Computed values

orthorhombic PdRh (Pmmn), (2+2) SL
functional: DFT-PBE
mean nearest-neighbour (NN) distance of rhodium for a coordination number of 12: 2.736 Å